With BEEF-vdW, we obtain for Li incorporated on the Au sublattice in AuSr$_{2}$ (#140) (on 1 of 8 sublattice sites) a density of states within about 0.4 eV of the Fermi energy of 0.816 states/eV per atom.
Calculations on Ni incorporated on the Si sublattice (next to 1 Ir, 1 Si and 7 Y) in IrY$_{2}$Si$_{2}$ (#12) (on 1 of 12 sublattice sites) with HSE06 hybrid DFT (remark: doubtful: the average over energy may be far from the value at the Fermi level itself, and can even change the other way) yield a density of states within about 0.4 eV of the Fermi energy of 0.420 states/eV per atom.
Calculations on a neutral missing Sc atom in ScMg$_{7}$ (#139) (72 atoms per supercell) with HSE06 hybrid DFT yield a density of states within about 0.4 eV of the Fermi energy of 0.447 states/eV per atom.
Calculations on Au incorporated on the Pt sublattice (next to 3 Ca, 4 Pt, 3 Sn and 1 Y) in Sn$_{2}$Pt$_{4}$YCa (#187) (on 1 of 16 sublattice sites) with HSE06 hybrid DFT yield a density of states within about 0.4 eV of the Fermi energy of 0.384 states/eV per atom.
With DFT (PBEsol), we obtain for HgIr$_{3}$La$_{2}$ (#166) a density of states within about 0.4 eV of the Fermi energy of 0.724 states/eV per atom and a largest normal-mode wavenumber at the simulation cell's Brillouin-zone center of 213.2 1/cm.
With DFT (PBEsol), we obtain for Au substituting for Pt in La8RuIrPt2 (P2/m) (1 in 8) a density of states within about 0.4 eV of the Fermi energy of 1.056 states/eV per atom.
With r²SCAN+SOC, we obtain for a neutral Ir antisite on the Pt site (site 2 of 2) in Pt$_{5}$IrLa$_{8}$ (#82) (28 atoms per supercell) a density of states within about 0.4 eV of the Fermi energy of 0.785 states/eV per atom.
Calculations on Si incorporated on the Al sublattice in AlRu$_{4}$Sc$_{2}$Mg (#123) (on 1 of 4 sublattice sites) with r2SCAN meta-GGA yield a density of states within about 0.4 eV of the Fermi energy of 0.923 states/eV per atom.
Calculations on a neutral Te-on-Pt antisite (next to 3 S and 3 Se) in Pt3S2Se2Te2 (P3m1) (36-atom cell) with MGGAC yield a density of states within about 0.4 eV of the Fermi energy of 0.244 states/eV per atom.
With r²SCAN+D3(BJ)-ATM+SOC, we obtain for GaPt$_{7}$Ca$_{2}$Si$_{3}$ (#119) a density of states within about 0.4 eV of the Fermi energy of 0.269 states/eV per atom.
With HISS, we obtain for Pd$_{2}$IrCo$_{3}$Y$_{8}$ (#6) a density of states within about 0.4 eV of the Fermi energy of 0.413 states/eV per atom and a ΔH$_{mix}$ relative to Y$_{4}$Ir$_{2}$Pd (R$\bar{3}$m) and Y$_{4}$Co$_{2}$Pd (R$\bar{3}$m) of 2.071 meV per atom.
Calculations on Mn incorporated on the Cu sublattice in SnCu$_{3}$ (#194) (doped with 5.56% manganese) with r²SCAN+rVV10 yield a density of states within about 0.4 eV of the Fermi energy of 0.281 states/eV per atom, an electron spin polarization in an energy window around E$_{F}$ of -3.92 %, a net spin magnetization integrated over the cell of 3.946 Bohr magnetons and a largest on-site spin moment of 3.913 Bohr magnetons.
Calculations on Ag$_{6}$YMg (#12) with r²SCAN-L yield a density of states within about 0.4 eV of the Fermi energy of 0.388 states/eV per atom.
With SG4, we obtain for Rh$_{5}$NbScZr$_{5}$ (#1) (closely spaced dopants) a density of states within about 0.4 eV of the Fermi energy of 0.742 states/eV per atom.
With LDA (VWN), we obtain for Se incorporated on the B sublattice in hexagonal titanium diboride (on 1 of 16 sublattice sites) a density of states within about 0.4 eV of the Fermi energy of 0.297 states/eV per atom.
Calculations on Ni substituting for Pd (next to 1 In, 6 Pd and 7 Ti) in Ti2Pd3In (P-3m1) (1 in 18) with r2SCAN meta-GGA yield a density of states within about 0.4 eV of the Fermi energy of 0.827 states/eV per atom.